Calculated properties

orthorhombic ordered Cd$_{0.2}$Hg$_{0.8}$Se$_{0.6}$Te$_{0.4}$ (No. 44), +0.8% (001) biaxial strain by DFT (PBEsol) (remark: without LO-TO splitting) -> highest zone-center phonon 168 cm-1
orthorhombic SrIBr (No. 62) by rev-vdW-DF2 (remark: doubtful: it includes the strain energy of another functional's geometry) -> formation energy -2.24 eV/atom